Computed values

With ωB97X-D3(BJ), we obtain for the gas-phase reaction Al(CH3)3 + Si(OH)2(OSiH3)2 → Al(OSi(OH)(OSiH3)2)(CH3)2 + CH4 (second reactant: a molecular model of a geminal silanol; surface modeled: silica) (remark: the new group bends back onto the metal, which a surface may not allow) a Mayer bond index for the Al-O bond formed in the first product of 0.83.